First-principles data

at 0 K, r²SCAN predicts that NaZnNb3O9 in Cc has a largest component of the clamped Pockels tensor of 67.37 pm/V, a constant-strain EO figure of merit n³r in the most favorable direction of 763.1 pm/V and a maximum ratio of clamped n³r to the dielectric constant in the field direction of 10.31 pm/V.
at 0 K, r²SCAN gives cubic Rb2Pb2O3 in I2_13 a largest component of the clamped Pockels tensor of 0.84 pm/V, a constant-strain EO figure of merit n³r in the most favorable direction of 7.7 pm/V and a maximum ratio of clamped n³r to the dielectric constant in the field direction of 0.87 pm/V.
at 0 K, r²SCAN predicts that WO3 in R3c has a largest component of the clamped Pockels tensor of 55.22 pm/V, a largest product of refractive index cubed and clamped Pockels coefficient of 670.7 pm/V and a maximum clamped electro-optic figure of merit n³r/ε (ε along the field) of 21.09 pm/V.
at 0 K, r²SCAN gives orthorhombic Rb2MoO2F4 in Ama2 a largest component of the clamped Pockels tensor of 2.42 pm/V, a maximum ratio of clamped n³r to the dielectric constant in the field direction of 1.46 pm/V and a constant-strain EO figure of merit n³r in the most favorable direction of 9.5 pm/V.
at 0 K, r²SCAN+rVV10 predicts that orthorhombic LiLaSnS4 in Ama2 has a largest component of the clamped Pockels tensor of 4.75 pm/V, a largest product of refractive index cubed and clamped Pockels coefficient of 66.3 pm/V and a maximum clamped electro-optic figure of merit n³r/ε (ε along the field) of 4.83 pm/V.
at 0 K, r²SCAN+rVV10 predicts that monoclinic TlSbP2Se6 in Pc has a largest component of the clamped Pockels tensor of 8.84 pm/V, a constant-strain EO figure of merit n³r in the most favorable direction of 239.4 pm/V and a maximum ratio of clamped n³r to the dielectric constant in the field direction of 10.04 pm/V.
at 0 K, r²SCAN predicts that monoclinic Ba2MoO3F4 in Cc has a largest component of the clamped Pockels tensor of 22.97 pm/V, a constant-strain EO figure of merit n³r in the most favorable direction of 150.0 pm/V and a maximum ratio of clamped n³r to the dielectric constant in the field direction of 7.83 pm/V.
at 0 K, r²SCAN predicts that rhombohedral barium carbonate (BaCO3) in R3m has a largest component of the clamped Pockels tensor of 2.97 pm/V, a largest product of refractive index cubed and clamped Pockels coefficient of 15.2 pm/V and a maximum clamped electro-optic figure of merit n³r/ε (ε along the field) of 1.83 pm/V.
at 0 K, r²SCAN+rVV10 gives orthorhombic K7TaAs4 in Pmn2_1 a largest component of the clamped Pockels tensor of 5.07 pm/V, a constant-strain EO figure of merit n³r in the most favorable direction of 59.6 pm/V and a maximum ratio of clamped n³r to the dielectric constant in the field direction of 5.74 pm/V.
at 0 K, r²SCAN gives hexagonal K4LiTa3O10 in P6_3mc a largest component of the clamped Pockels tensor of 5.20 pm/V, a largest product of refractive index cubed and clamped Pockels coefficient of 25.0 pm/V and a maximum clamped electro-optic figure of merit n³r/ε (ε along the field) of 3.45 pm/V.
at 0 K, the Pockels tensor gives triclinic VH2BO5 in P-1 a largest component of the clamped Pockels tensor of 0.00 pm/V, a maximum ratio of clamped n³r to the dielectric constant in the field direction of 0.00 pm/V and a constant-strain EO figure of merit n³r in the most favorable direction of 0.0 pm/V.
at 0 K, r²SCAN+rVV10 gives rhombohedral Sr3GeSe3S in R3m a largest component of the clamped Pockels tensor of 11.95 pm/V, a constant-strain EO figure of merit n³r in the most favorable direction of 168.3 pm/V and a maximum ratio of clamped n³r to the dielectric constant in the field direction of 13.85 pm/V.
at 0 K, r²SCAN+D4 predicts that rhombohedral LuBiO3 in R3c has a largest component of the clamped Pockels tensor of 20.39 pm/V, a largest product of refractive index cubed and clamped Pockels coefficient of 233.7 pm/V and a maximum clamped electro-optic figure of merit n³r/ε (ε along the field) of 7.87 pm/V.
at 0 K, r²SCAN predicts that PbCd5Ti7O20 in P1 has a largest component of the clamped Pockels tensor of 35.59 pm/V, a largest product of refractive index cubed and clamped Pockels coefficient of 463.6 pm/V and a maximum clamped electro-optic figure of merit n³r/ε (ε along the field) of 7.76 pm/V.
at 0 K, r²SCAN predicts that orthorhombic KHgAsO4 in Fdd2 has a largest component of the clamped Pockels tensor of 6.35 pm/V, a maximum ratio of clamped n³r to the dielectric constant in the field direction of 3.82 pm/V and a constant-strain EO figure of merit n³r in the most favorable direction of 46.8 pm/V.
at 0 K, r²SCAN predicts that rhombohedral KSrH3 in R3c has a largest component of the clamped Pockels tensor of 2.55 pm/V, a constant-strain EO figure of merit n³r in the most favorable direction of 11.8 pm/V and a maximum ratio of clamped n³r to the dielectric constant in the field direction of 0.92 pm/V.
at 0 K, PBEsol gives orthorhombic BaNbO2N in Pmc2_1 a largest component of the clamped Pockels tensor of 29.32 pm/V, a largest product of refractive index cubed and clamped Pockels coefficient of 551.1 pm/V and a maximum ratio of clamped n³r to the dielectric constant in the field direction of 19.16 pm/V.
at 0 K, r²SCAN+rVV10 predicts that rhombohedral LiAgTa2O6 in R3 has a largest component of the clamped Pockels tensor of 30.90 pm/V, a constant-strain EO figure of merit n³r in the most favorable direction of 362.1 pm/V and a maximum ratio of clamped n³r to the dielectric constant in the field direction of 7.55 pm/V.
at 0 K, r²SCAN gives PbLaSbO6 in P312 a largest component of the clamped Pockels tensor of 0.98 pm/V, a maximum ratio of clamped n³r to the dielectric constant in the field direction of 0.56 pm/V and a constant-strain EO figure of merit n³r in the most favorable direction of 8.6 pm/V.
at 0 K, r²SCAN gives triclinic CsAu(OH)2 in P1 a largest component of the clamped Pockels tensor of 3.03 pm/V, a largest product of refractive index cubed and clamped Pockels coefficient of 16.1 pm/V and a maximum clamped electro-optic figure of merit n³r/ε (ε along the field) of 2.25 pm/V.
at 0 K, r²SCAN+D4 gives rhombohedral LuBiI3Br3 in R3 a largest component of the clamped Pockels tensor of 2.12 pm/V, a largest product of refractive index cubed and clamped Pockels coefficient of 19.3 pm/V and a maximum clamped electro-optic figure of merit n³r/ε (ε along the field) of 2.08 pm/V.
at 0 K, the Pockels tensor gives KAlTe2 in C2/c a largest component of the clamped Pockels tensor of 0.00 pm/V, a maximum ratio of clamped n³r to the dielectric constant in the field direction of 0.00 pm/V and a constant-strain EO figure of merit n³r in the most favorable direction of 0.0 pm/V.
at 0 K, r²SCAN+rVV10 gives tetragonal LiInSnSe4 in I-4 a largest component of the clamped Pockels tensor of 5.77 pm/V, a largest product of refractive index cubed and clamped Pockels coefficient of 85.1 pm/V and a maximum clamped electro-optic figure of merit n³r/ε (ε along the field) of 9.76 pm/V.
at 0 K, r²SCAN predicts that rhombohedral silicon(IV) selenide (SiSe2) in R3 has a largest component of the clamped Pockels tensor of 4.92 pm/V, a constant-strain EO figure of merit n³r in the most favorable direction of 57.6 pm/V and a maximum ratio of clamped n³r to the dielectric constant in the field direction of 8.28 pm/V.
at 0 K, r²SCAN predicts that trigonal NaCaSbF6 in P3 has a largest component of the clamped Pockels tensor of 6.45 pm/V, a constant-strain EO figure of merit n³r in the most favorable direction of 27.3 pm/V and a maximum ratio of clamped n³r to the dielectric constant in the field direction of 1.90 pm/V.
at 0 K, the Pockels tensor predicts that orthorhombic cesium orthomolybdate has a largest component of the clamped Pockels tensor of 0.00 pm/V, a maximum clamped electro-optic figure of merit n³r/ε (ε along the field) of 0.00 pm/V and a largest product of refractive index cubed and clamped Pockels coefficient of 0.00 pm/V.
at 0 K, r²SCAN gives monoclinic RbKTa2O6 in Cm a largest component of the clamped Pockels tensor of 76.13 pm/V, a constant-strain EO figure of merit n³r in the most favorable direction of 810.9 pm/V and a maximum ratio of clamped n³r to the dielectric constant in the field direction of 8.68 pm/V.
at 0 K, r²SCAN predicts that Rb3Ta(O2)4 in I-42m has a largest component of the clamped Pockels tensor of 1.72 pm/V, a maximum ratio of clamped n³r to the dielectric constant in the field direction of 0.63 pm/V and a constant-strain EO figure of merit n³r in the most favorable direction of 7.2 pm/V.
at 0 K, PBE predicts that Ba2ZnGaH9 in R3 has a largest component of the clamped Pockels tensor of 2.81 pm/V, a largest product of refractive index cubed and clamped Pockels coefficient of 28.4 pm/V and a maximum ratio of clamped n³r to the dielectric constant in the field direction of 1.82 pm/V.
at 0 K, r²SCAN+rVV10 predicts that K6ZnS4 in P63mc has a largest component of the clamped Pockels tensor of 2.36 pm/V, a constant-strain EO figure of merit n³r in the most favorable direction of 14.9 pm/V and a maximum ratio of clamped n³r to the dielectric constant in the field direction of 2.15 pm/V.
at 0 K, r²SCAN gives monoclinic Al2VO4(PO4) in C2 a largest component of the clamped Pockels tensor of 1.58 pm/V, a constant-strain EO figure of merit n³r in the most favorable direction of 5.9 pm/V and a maximum ratio of clamped n³r to the dielectric constant in the field direction of 1.38 pm/V.
at 0 K, r²SCAN predicts that cubic CsBaIrH6 in F-43m has a largest component of the clamped Pockels tensor of 8.31 pm/V, a largest product of refractive index cubed and clamped Pockels coefficient of 51.4 pm/V and a maximum clamped electro-optic figure of merit n³r/ε (ε along the field) of 5.47 pm/V.